Si(100)-(2×1), with one NH2 and one H on each dimer, and every NH2 on the same side of the row, recoil ejection of Si(NH2) from the surface, individual trajectory after a 8.5 eV surface-normal kick toward the vacuum on Si(NH2) as a whole, linked to the slab by 3 Si–Si bonds, its Si located 2.25 Å below the uppermost atom, 1.18 nm² cell at 0 K by r2SCAN molecular dynamics -> F_restoring on Si(NH2) at t = 8.71 fs 3.46 eV/Å, F_restoring on Si(NH2) at t = 17.71 fs 4.59 eV/Å, F_restoring on Si(NH2) at t = 29.71 fs 3.12 eV/Å, F_restoring on Si(NH2) at t = 44.71 fs 0.92 eV/Å, F_restoring on Si(NH2) at t = 62.31 fs 1.13 eV/Å, F_restoring on Si(NH2) at t = 82.21 fs 1.01 eV/Å
β-Si3N4(10-10) slab carrying 4.5 NH2 and 4.5 NH per square nanometer, recoil ejection of Si(NH2) from the surface, 1.32 nm² cell, 0 K, one simulation of a 18.95 eV kick along the outward normal to the whole Si(NH2) unit, which is anchored by 3 Si-N bonds and whose Si sits 2.23 Å below the top atom by r2SCAN molecular dynamics -> F_restoring on Si(NH2) at t = 65.93 fs 1.51 eV/Å, F_restoring on Si(NH2) at t = 79.98 fs 1.04 eV/Å, F_restoring on Si(NH2) at t = 96.18 fs 0.10 eV/Å